DFT results

Calculations on Ca2VO3 [Immm] (uniaxially strained by +1.6% along [010]) with DFT-HSE06 yield a unit cell dimension a of 3.258 Å, a lattice parameter b of 4.709 Å, a lattice constant c of 9.738 Å, a D_calc of 3.980 g/cm^3, a mean nearest-neighbour (NN) spacing of 2.254 Å and a shortest O–X distance (X in the first shell) of 2.214 Å.
With PET-OMat-S (machine-learned potential), we obtain for SrScZn2Ga2 [P-3m1] (using the SrYZn2Ga2 cell parameters) a lowest optical phonon frequency at Γ (imaginary shown as negative) of 70.66 1/cm.
Calculations on CoIn4 [I4/mmm] with DFT-PBEsol yield a D(E) averaged from about 0.4 eV below to about 0.4 eV above EF of 0.790 states/eV per atom and a maximum zone-centre vibrational frequency of the computational cell of 206.0 1/cm.
With revPBE0, we obtain for Ga4BAs5 [I-4m2] (uniaxially strained by -1% along [100]) a theoretical lowest direct band-gap energy E_dir of 1.831 eV, an E(ε) − E(0) of 0.918 meV per atom and a uniaxial stress (+ tensile, − compressive) of -1.410 GPa.
Calculations on Hf3W2 [R-3m] (using the Ta3W2 cell parameters) with DFT-r2SCAN yield a lowest optical phonon frequency at Γ (imaginary shown as negative) of 108.6 1/cm.
Calculations on Zr2Ta2Rh [I4/mmm] with PET-OMAD-S (machine-learned potential) (remark: without LO-TO splitting) yield an ω_max(Γ) of 214 1/cm.
Calculations on CdHg2Se2Te [Imm2] with DFT-r2SCAN yield a Voigt–Reuss–Hill shear modulus of 13.81 GPa, a VRH Young's modulus of 37.69 GPa, an isotropic Poisson ratio (VRH) of 0.365, a longitudinal wave speed cL in a polycrystal of 3.028 km/s, a polycrystalline transverse sound velocity of 1.398 km/s and a Debye temperature from elastic constants of 148.8 K.
Calculations on Si5C2Ge3 [R3m] (under 4 GPa pressure) with DFT-r2SCAN yield a unit cell dimension a of 3.526 Å, a lattice constant c of 44.48 Å, a D_calc of 3.978 g/cm^3 and a mean nearest-neighbour (NN) spacing of 2.083 Å.
With PET-OMAD-S (machine-learned potential), we obtain for InAl2N3 [P3m1] (at 4.5 GPa) an average volume per atom of 11.8 Å3/atom.
With Stillinger-Weber (force field), we obtain for Cd2Zn2S3Te [R3m] (-3% biaxial strain in the (0001) plane) an E(ε) − E(0) of 24.15 meV per atom and a mean in-plane stress σ∥ (positive = tensile) of -5.472 GPa.
Calculations on Mg2Ga [P4/nmm] (on the lattice of Mg2Si) with LAK yield a D(E) averaged from about 0.2 eV below to about 0.2 eV above EF of 0.332 states/eV per atom.
Calculations on Co2Sn2Si [P-3m1] with DFT-r2SCAN yield a D_calc of 7.352 g/cm^3, a mean nearest-neighbour (NN) spacing of 2.442 Å, a unit cell dimension a of 3.848 Å and a Sn-site bond length averaged over the 11 nearest neighbours of 3.079 Å.